substitutional F at the O site in a-InGaZnO with In:Ga:Zn = 5:1:6 (averaged over sites) was studied in HISS (remark: a learned potential made the glass; not checked against measurements), where its energy of the oxygen vacancy filling reaction with half a molecule of F2 (defect charge 0 unfilled and +1 filled, Fermi level at the conduction band minimum, negative if favoured) equals -4.38 eV. ε-NiIn in P6/mmm was studied in LAK (remark: not checked against measurements), where its spin-summed Fermi surface area equals 22.3 Å⁻², its average Fermi velocity equals 7.44 ×10⁵ m/s and its density of states at the Fermi level equals 0.395 states/(eV atom). A C_O center in monoclinic hafnia in P21/c, monoclinic (charge +1, spin 1/2, on the O site with 3 Hf at a mean 2.08 Å, about C1 symmetry, nucleus: O with 1 C at 1.46 Å and 3 Hf at 2.20 to 2.22 Å, 1.46 Å from the atom with the most spin) was studied in PBEsol on HSE06 geometries, where its isotropic hyperfine parameter a for ¹⁷O equals -5.18 MHz, its A_dip(¹⁷O) (A∥ = A_iso + 2A_dip) equals -11.6 MHz, its electric quadrupole interaction constant eQV_zz/h of O-17 equals -6.95 MHz and its Voronoi spin population of the atom equals 0.073 electrons. Within HSE06, an adatom of O on free-standing monolayer 1T-PtSe2 (remark: such sites, shapes and spins missed their lab check) is found to have a μ_spin, net, at charge 0 of 0.0 μB, a minimum O–Se distance for defect charge 0 of 1.71 Å, an O atom height h relative to the outer atomic plane of the sheet at charge 0 of 0.46 Å and a Bader net charge on oxygen in charge state 0 of -1.00 e. the surface step Al(Me-amd)Cl2* → AlCl2* + Me-amd* on the Al/Co-terminated CoAl(110) surface (Me-amd: N,N'-dimethylacetamidinate) was studied in r²SCAN+rVV10//rev-vdW-DF2 (remark: this method puts whole depositions too far uphill; the slab's lower magnetic state isn't used), where its reaction energy relative to isolated adsorbed species, without coadsorbate interactions equals 0.05 eV. PH2⁺ formation from gas-phase PH3 (e⁻ + PH3 → PH2⁺ + H + 2e⁻) was studied in B2GP-PLYP-D3(BJ)//ωB97X-D3(BJ) (remark: not checked against measurements), where its 0 K thermochemical limit for the reaction equals 13.18 eV. Within PBE0-D3(BJ), the gas-phase reaction SiCl3OCH(CH3)2 → CH3CHCH2 + SiCl3OH (remark: the same calculation in ωB97M-V missed its lab check on main-group barriers) is found to have a transition-state enthalpy relative to reactants at 298 K, one step of 215.7 kJ mol⁻¹ and a ΔS‡ at 298 K and 1 bar for one step of 11 J/(mol K). wurtzite AlN alloyed with Ca and V at 4.17% and 2.08% of the cation sites, respectively (σ = 0, single SQS configuration, Al45Ca2VN48) was studied in r²SCAN+rVV10, where its average effective coordination number of N equals 3.9 and its average bond length of N equals 1.893 Å. Within RPBE//rev-vdW-DF2, a (201)-oriented hafnium monosilicide surface in Pnma, orthorhombic (outer planes as cut: Si/HfSi/Hf/Hf at depths of 0.0/0.6/1.2/1.4 Å, axes: 6.9 × 3.8 × 5.2 Å) (remark: not checked against measurements) is found to have a specific surface energy of 2.0 J/m2. the gas-phase reaction TaF4(SH) → TaF4 + SH was studied in r²SCAN-D4//PBE0-D3(BJ) (remark: not checked against measurements), where its enthalpy of bond dissociation at 298 K equals 332.8 kJ mol⁻¹. The reaction AlI2* + F* + HI(g) → AlI3* + HF(g) at a top Al atom (originally bonded to 3 O and 3 F) on fluorinated α-Al2O3(0001) with 15.3 F/nm² (1.37 nm² surface cell) was studied in r²SCAN+rVV10 (remark: not checked against measurements), where its reaction energy for uptake of the ligand equals 0.99 eV. polar orthorhombic (Pca21) HfO2 with Y on 12.5% of the cation sites and F on 6.25% of the anion sites (fully relaxed, one Hf28Y4O60F4 SQS, uniform shift-across (SA) switching path through Pbcm, O passing through the cation planes) was studied in r²SCAN+rVV10, where its average volume per cation in the transition-state structure equals 33.32 Å^3 and its calculated VBM–CBM gap (at the transition state) equals 4.7 eV. the gas-phase reaction SbH2(OtBu) → SbH2(OH) + Me2C=CH2 was studied in CCSD(T)//PBE0-D3(BJ) (remark: not checked against measurements), where its HTS − H_reactants at 298 K, single step equals 238.5 kJ mol⁻¹. Within r²SCAN with a full core hole, an O atom (of a hydroxyl; neighbours Ga at 1.90 Å (which has 4 O), In at 2.28 Å (6 O), In at 2.56 Å (7 O); H at 0.979 Å; 0.98 Å from the defect) at interstitial H (charge +1; as a hydroxyl; nearest metals Ga at 2.4 Å, In at 2.7 Å, Ga at 3.0 Å, Ga at 3.0 Å and In at 3.1 Å) in amorphous InGaO_x (In/Ga = 1/1) (1 eV smearing, energy calibration from the experimental ZnO peak position) (remark: not checked against measurements; a learned potential made the glass) is found to have a σ_peak (O K-edge absorption, 1st of 3 peaks) of 1.28 Mb, an O K-edge absorption cross section at the 2nd of 3 peaks of 1.11 Mb and a σ_abs at the 3rd of 3 O K-edge peaks of 0.68 Mb. Within transition-state theory on r²SCAN+rVV10, tetrakis(dimethylamido)hafnium adsorbed on a full inhibitor layer of bis(dimethylamino)dimethylsilane (bound by SiMe2(NMe2)2 → SiC6H17N2* + ½ H2; 0.7 per nm²) on bare (0001) face of cobalt (1.47 nm² supercell) (remark: not checked against measurements; the inhibitors move aside, over an unknown barrier; with estimated vibrations) is found to have an Arrhenius activation energy Ea,des for desorption of the intact molecule, T = 250 °C of 1.77 eV, a base-10 logarithm of the Arrhenius A factor for non-dissociative desorption in s⁻¹ at 250 °C of 22.3, a common logarithm of k_des in s⁻¹ for the molecularly adsorbed species leaving intact at 150 °C of 1.2, a common logarithm of k_des in s⁻¹ for the molecularly adsorbed species leaving intact at 250 °C of 5.2 and a common logarithm of k_des in s⁻¹ for the molecularly adsorbed species leaving intact at 350 °C of 7.9. Within ωB97M-V//ωB97X-D3(BJ), the gas-phase dissociation GeH3(OMe)⁺ → GeH3 + OCH3⁺ (rearranged) (remark: not checked against measurements) is found to have an energy change on dissociation at 0 K of 1.28 eV. Within rev-vdW-DF2//r²SCAN+rVV10, the reaction C4H10N* + H2O → BuNH2 + OH* at a full inhibitor layer of butylamine (bound by BuNH2 → C4H10N* + ½ H2; 6.1 per nm²) on bare (111) face of copper (1.48 nm² supercell) (remark: r2SCAN+rVV10 missed its lab check on layers' densities and losses) is found to have an energy of the adsorbed products relative to the separated reactants of -0.26 eV, a reaction energy from the separated reactants to the separated products of 0.31 eV and an energy of desorption of the volatile product of 0.56 eV. a free-standing (001) slab of polar orthorhombic (Pca21) ZrO2 with 6 cation layers (polar axis along c, under -3% biaxial strain, 1 OH⁻ adsorbed on the positive surface and 1 H⁺ on the negative surface per 25 Å² cell) was studied in LDA on r²SCAN+rVV10 geometries (remark: not checked against measurements; sensitive to the arrangement of H), where its vacuum level difference between the polar faces (positive minus negative) equals -0.71 eV. the gas-phase reaction ZrCl2(NH2)2 → ZrCl2(NH2) + NH2 was studied in a collision-limit estimate on PBE0-D3(BJ) (remark: not checked against measurements), where its common logarithm of an upper bound on the high-pressure-limit rate constant in s⁻¹ at 200 °C equals -26.6, its common logarithm of an upper bound on the high-pressure-limit rate constant in s⁻¹ at 300 °C equals -18.9 and its common logarithm of an upper bound on the high-pressure-limit rate constant in s⁻¹ at 400 °C equals -13.5. Within PBEsol, w-Zn0.67Mg0.33O with 12.5% La and 6.25% compensating vacancies on the cation sublattice (σ = 0, single SQS configuration, Zn23Mg16La6O48) (remark: the same calculation in HSE06 missed its lab check) is found to have a calculated VBM–CBM gap (counting any defect levels) of 1.6 eV. wurtzite GaN doped with 16.7% Yb on the cation sites (σ = 0, single SQS configuration, Ga40Yb8N48) was studied in PBEsol (remark: the same calculation in r2SCAN+rVV10 missed its lab check), where its high-frequency dielectric constant perpendicular to the c axis equals 6.15 and its high-frequency dielectric constant parallel to the c axis equals 6.31. the reaction SiCl2* → SiCl* + Cl* on Si-terminated CoSi2(111) precovered with 16.1 Si per nm² (1.12 nm² cell) was studied in rev-vdW-DF2 (remark: not checked against measurements), where its reaction energy relative to isolated adsorbed species, without coadsorbate interactions equals -0.20 eV. water-induced Ge–Ge bond scission in the GeH(OH)2-GeH3 cluster model of germanium in aqueous solution (competing associative path, not the lowest found, 3 extra explicit waters, pure water) was studied in PBE0-D3(BJ)/SMD//B3LYP-D4 (remark: this method missed its lab check; ωB97M-V's barriers for Ge and SiGe are far above those from measured etch rates), where its Δ‡G at 25 °C (greatest increase from the reactants or any preceding local minimum) equals 141.1 kJ mol⁻¹. an O vacancy with added F near the interface of SiO2 on Si0.75Ge0.25(001) strained to Si (at a depth of 1.8 Å in amorphous SiO2 from interface 1) was studied in r2SCAN (remark: one site in one model; the same calculation in HSE06 missed its lab check), where its ε(0/-1) − E_VBM, Si0.75Ge0.25 equals 0.52 eV.